First-principles data

At the DFT (LDA) level, GeZr2SiO8 in Cmmm (Cmm2 order with 80% unlike pairs) (remark: doubtful: it includes the strain energy of another functional's geometry) shows an energy relative to the Cmm2 order with 60% unlike pairs of 6.452 meV/atom.